Computed values

crystal  symmetry  functional  average distance from Ba to its 8 nearest neighbors [angstrom]  average distance from Pb to its 8 nearest neighbors [angstrom]
monoclinic BaPb2V6O18  C2  hybrid DFT (HSE06)  2.862  2.738